Computed values

GeS(100)/BaO₂(110) | r2SCAN+rVV10 | work of separation 0.511 J/m² | shortest distance across 1.98 Å | interface dipole 1.43 eV
BaPd(010)/SrY₂O₄(100), lattice match 3 | r2SCAN+rVV10 (remark: this method failed a lab check: work of separation) | work of separation 0.751 J/m²
TaNi₂(001)/CuInS₂(110) | r2SCAN+rVV10 (remark: this method failed a lab check: work of separation) | work of separation 2.29 J/m²
I4/mmm RbAgO(101) on P42/mnm SnO2(101), fit 2 | r2SCAN+rVV10 | work of separation 0.464 J/m² | shortest distance across 2.85 Å | interface dipole -2.65 eV